| compound | system | theory | remark | common logarithm of the forward reaction rate coefficient (per second, from the adsorbed state) at 250 °C |
|---|---|---|---|---|
| chlorinated monoclinic HfO2(-111), with 2.3 terminal Cl and 6.9 bridging Cl per nm² | reaction Cl* + Hf(MeCp)2Me(OMe) → OMe* + Hf(MeCp)2MeCl (Hf(MeCp)2Me(OMe) = methoxo(methyl)bis(methylcyclopentadienyl)hafnium), 1.31 nm² cell, gas at 10 Pa | transition-state theory on ωB97M-V//r²SCAN+rVV10 | r2SCAN+rVV10 missed its lab check on sticking probabilities; includes the strain of a crowded layer; with estimated vibrations | -7.3 |